Computed values

When rhombohedral Hf₂Ti₃N₅ (space group R-3m, rhombohedral) ((0001) biaxial strain, ε = +1%) is calculated with PET-MAD-S 1.6 (machine-learned potential), the strain energy per atom is 2.696 meV per atom and the average of the two in-plane principal stresses (tension taken as positive) is 4.079 GPa. When tetragonal LaRhGe₃ (space group I4mm, tetragonal) ((110) biaxial strain, ε = -1.2%) is calculated with MACE-MPA-0 (machine-learned potential), the strain energy per atom is 2.919 meV per atom and the average of the two in-plane principal stresses (tension taken as positive) is -1.940 GPa. We ran PET-MAD-S 1.6 (machine-learned potential) on rhombohedral Y₂Sc₅N₇ (space group R-3m, rhombohedral) ((0001) biaxial strain, ε = +1%) and found that its strain energy per atom is 3.093 meV per atom and its average of the two in-plane principal stresses (tension taken as positive) is 3.982 GPa. We ran PET-OMat-S (machine-learned potential) on rhombohedral Sc₄AlN₅ (space group R-3m, rhombohedral) (-1.5% uniaxial deformation along [11-20]) and found that its strain energy per atom is 2.698 meV per atom and its tension-positive uniaxial stress is -5.381 GPa. We ran SevenNet-l3i5 (machine-learned potential) on orthorhombic SnSi₂CGe₂ (space group Imm2, orthorhombic) (shear strain of +3% between the [001] and [100] directions) (remark: doubtful: it relaxed to a cell whose proportions differ from the given one's by over 8%) and found that its strain energy per atom is 1.984 meV per atom and its shear component of the stress tensor is 1.062 GPa. When cubic MnGa₄ (space group Im-3m, cubic) ((001) biaxial strain, ε = +3.6%) is calculated with PET-OMat-S (machine-learned potential), the strain energy per atom is 20.83 meV per atom and the average of the two in-plane principal stresses (tension taken as positive) is 4.995 GPa. When rhombohedral CdSnS₃ (space group R32, rhombohedral) (shear strain of +4.5% between the [0001] and [11-20] directions) is calculated with GGA-PBEsol, the strain energy per atom is 2.527 meV per atom and the shear component of the stress tensor is 0.812 GPa. When Cd5HgS6 (space group Cm) (+1.5% biaxial strain in the (001) plane) is calculated with Stillinger-Weber (force field), the strain energy per atom is 4.586 meV per atom and the average of the two in-plane principal stresses (tension taken as positive) is 1.932 GPa. We ran PET-OMAD-S (machine-learned potential) on Mg4SeTe3 (space group Cm) (-1.5% biaxial strain in the (001) plane) and found that its strain energy per atom is 2.060 meV per atom and its average of the two in-plane principal stresses (tension taken as positive) is -0.723 GPa. When monoclinic Sn₄S₇Se (space group Cm, monoclinic) ((100) biaxial strain, ε = -3%) is calculated with SevenNet-l3i5+D3(BJ) (machine-learned potential), the strain energy per atom is 20.17 meV per atom and the average of the two in-plane principal stresses (tension taken as positive) is -4.952 GPa. When 3R-MoSe₂ ((0001) biaxial strain, ε = +1%) is calculated with PBE+D3(BJ), the strain energy per atom is 2.485 meV per atom and the average of the two in-plane principal stresses (tension taken as positive) is 2.107 GPa. We ran GGA-PBE on a sheet of BiInSe3 (+3.6% uniaxial strain in its plane, at right angles to a shortest lattice vector) and found that its strain energy per atom is 6.565 meV per atom and its uniaxial stress (tension positive) is 1.978 N/m. We ran GGA-PBEsol on Mg3Se2Te (space group P3m1) (+0.75% biaxial strain in the (0001) plane) and found that its strain energy per atom is 0.554 meV per atom and its average of the two in-plane principal stresses (tension taken as positive) is 0.484 GPa. We ran GGA-PBEsol on orthorhombic Si₂GeSn (space group Pmm2, orthorhombic) (under uniaxial strain of +3% in the [001] direction, other dimensions fixed) and found that its strain energy per atom is 7.462 meV per atom and its tension-positive uniaxial stress is 3.312 GPa. When hexagonal SnGe (space group P-6m2, hexagonal) ((11-20) biaxial strain, ε = +2%) is calculated with PET-OMat-S (machine-learned potential), the strain energy per atom is 6.930 meV per atom and the average of the two in-plane principal stresses (tension taken as positive) is 1.808 GPa. We ran LDA on Sn5Se2Te3 (space group R-3m) (+1.2% uniaxial strain along [0001]) and found that its strain energy per atom is 0.559 meV per atom and its tension-positive uniaxial stress is 0.518 GPa. When trigonal BaSr₂Ti₃O₉ (space group P-3m1, trigonal) ((0001) biaxial strain, ε = +0.75%) is calculated with r²SCAN, the strain energy per atom is 1.491 meV per atom and the average of the two in-plane principal stresses (tension taken as positive) is 2.904 GPa. When rhombohedral MgFeO₃ (space group R-3, rhombohedral) ((0001) biaxial strain, ε = +2%) is calculated with SevenNet-l3i5 (machine-learned potential), the strain energy per atom is 5.830 meV per atom and the average of the two in-plane principal stresses (tension taken as positive) is 4.490 GPa. We ran PET-MAD-S 1.6 (machine-learned potential) on orthorhombic Ga₅AlSb₆ (space group C222, orthorhombic) ((001) biaxial strain, ε = -4.5%) and found that its strain energy per atom is 30.11 meV per atom and its average of the two in-plane principal stresses (tension taken as positive) is -4.030 GPa. When orthorhombic SnGeSSe (space group Pmc2₁, orthorhombic) (under uniaxial strain of +1.5% in the [001] direction, other dimensions fixed) is calculated with rev-vdW-DF2, the strain energy per atom is 0.864 meV per atom and the tension-positive uniaxial stress is 0.875 GPa. We ran GFN1-xTB (tight binding) on monoclinic Ga₃Al₄PAs₆ (space group Cm, monoclinic) (+2% biaxial strain in (100), no Poisson relaxation) and found that its strain energy per atom is 7.954 meV per atom and its average of the two in-plane principal stresses (tension taken as positive) is 2.656 GPa. We ran SevenNet-l3i5 (machine-learned potential) on Ge3Sn (space group R3m) (-3% uniaxial strain along [11-20]) and found that its strain energy per atom is 4.247 meV per atom and its tension-positive uniaxial stress is -1.743 GPa. We ran PET-OMAD-S+D3(BJ) (machine-learned potential) on monoclinic W₂Mo₂Se₇Te (space group Pm, monoclinic) ((001) biaxial strain, ε = +2%) and found that its strain energy per atom is 10.54 meV per atom and its average of the two in-plane principal stresses (tension taken as positive) is 4.243 GPa. When rhombohedral Fe₂Ni₃ (space group R-3m, rhombohedral) ((0001) biaxial strain, ε = +0.75%) is calculated with MACE-MPA-0 (machine-learned potential), the strain energy per atom is 1.441 meV per atom and the average of the two in-plane principal stresses (tension taken as positive) is 2.636 GPa. We ran GGA-PBEsol on tetragonal La₂ReO₅ (space group I4/m, tetragonal) (under uniaxial strain of -1.5% in the [110] direction, other dimensions fixed) and found that its strain energy per atom is 2.679 meV per atom and its tension-positive uniaxial stress is -3.495 GPa. When monoclinic SiGe (space group Pm, monoclinic) ((001) biaxial strain, ε = +2%) is calculated with GFN1-xTB (tight binding), the strain energy per atom is 8.816 meV per atom and the average of the two in-plane principal stresses (tension taken as positive) is 2.935 GPa. When tetragonal CsPbBr₂I (space group P4/mmm, tetragonal) ((100) biaxial strain, ε = -0.8%) is calculated with GGA-PBEsol, the strain energy per atom is 1.007 meV per atom and the average of the two in-plane principal stresses (tension taken as positive) is -0.432 GPa. When rhombohedral Li₂TaNbO₆ (space group R3, rhombohedral) ((0001) biaxial strain, ε = +1.2%) is calculated with PET-OMAD-S (machine-learned potential), the strain energy per atom is 1.995 meV per atom and the average of the two in-plane principal stresses (tension taken as positive) is 2.487 GPa. When trigonal Cd₃S₂Te (space group P3m1, trigonal) ((0001) biaxial strain, ε = -1%) is calculated with CHGNet 0.3.0 (machine-learned potential), the strain energy per atom is 0.966 meV per atom and the average of the two in-plane principal stresses (tension taken as positive) is -0.490 GPa. When NaCl-type CsF (+4.5% biaxial strain in (001), no Poisson relaxation) is calculated with rev-vdW-DF2, the strain energy per atom is 18.36 meV per atom and the average of the two in-plane principal stresses (tension taken as positive) is 2.046 GPa. When a sheet of In3GaSe4 (+4.8% uniaxial strain in its plane, at right angles to a shortest lattice vector) is calculated with PET-OMat-S (machine-learned potential), the strain energy per atom is 11.44 meV per atom and the uniaxial stress (tension positive) is 2.148 N/m. When Mo4SSe6Te (space group Pm) (+1.5% uniaxial strain along [010]) is calculated with PBE+D3(BJ), the strain energy per atom is 2.205 meV per atom and the tension-positive uniaxial stress is 2.413 GPa.